Computed values

crystal & symmetry & theory & theoretical minimum vertical band gap in the presence of SOC [eV] \\
\hline
Na2SnSi2O7 & P-1 & r2SCAN meta-GGA & 4.51 \\
Ra$_{2}$MgWO$_{6}$ (radium magnesium tungsten oxide) & Fm-3m, no. 225 & r2SCAN meta-GGA & 3.36 \\
SbHCl6 & P-1 & r²SCAN+rVV10 & 2.39 \\
Rb$_{2}$MgSnTe$_{4}$ (rubidium magnesium tin telluride) & I-42m, no. 121 & r²SCAN+rVV10 & 1.49 \\
PbTiS$_{3}$ (lead titanium sulfide) & Pnma, no. 62 & r2SCAN meta-GGA & 0.74 \\
SeI2Br6 & C2/c & r²SCAN+rVV10 & 1.38 \\
LaVO$_{2}$(IO$_{3}$)$_{4}$·H$_{2}$O & P2$_{1}$, no. 4 & r2SCAN meta-GGA & 3.18 \\
SrV2TeO8 & C2/m & r2SCAN meta-GGA & 2.12 \\
TlAgCa2Cl6 & R3 & r²SCAN+rVV10 & 3.98 \\
Cs$_{2}$SnP$_{4}$O$_{13}$ & P-1, no. 2 & r2SCAN meta-GGA & 4.88 \\
Cs$_{6}$WCl$_{12}$ (cesium tungsten chloride) & R-3, no. 148 & r²SCAN+rVV10 & 0.78 \\
SrZnOTe & Cmc2$_{1}$, no. 36 & r2SCAN meta-GGA & 2.29 \\